Computed values

At the DFT-r2SCAN level, LiBF4 (lithium fluoroborate) [Cmcm] shows a static dielectric constant of 5.7.
At the DFT-r2SCAN level, NbO3CN [Pc] shows a static dielectric constant of 20.0.
According to DFT-r2SCAN, Li2HfSe3 (lithium hafnium selenide) [C2/m] has a static dielectric constant of 24.2.
At the DFT-r2SCAN level, Cs2MgF4 [I4/mmm] shows a static dielectric constant of 6.6.
At the DFT-r2SCAN level, BaCu2Te2 (barium copper telluride) [Pnma] shows a static dielectric constant of 16.8.
According to DFT-PBEsol, Ac2MgHfO6 (actinium magnesium hafnium oxide) [P21/c] has a static dielectric constant of 37.0.
At the DFT-r2SCAN level, KAg2PS4 [I-42m] shows a static dielectric constant of 9.4.
At the r2SCAN+rVV10 level, K5Cs2O2I3 [I4/mmm] shows a static dielectric constant of 6.7.